Simulation summary

We ran r2SCAN+rVV10 on monoclinic YbCa₃Sb₃ [Cc] and found that its electrons per atom (filled shells, Yb 5d) is 2.0, its electrons per atom (filled shells, Yb 4f) is 13.6, its band centre from the Fermi level (filled shells, Yb 4f) is -0.89 eV, its electrons per atom (filled shells, Sb 5s) is 1.6, its band centre from the Fermi level (filled shells, Sb 5s) is -8.42 eV and its electrons per atom (filled shells, Sb 5p) is 4.5.